Simulation summary

When a 2D sheet of NbSnS₂Se₂ in C2/m (thickness of 2 layers) is calculated with SCAN+rVV10, the density of states within about 0.2 eV of the Fermi energy is 0.430 states/eV per atom.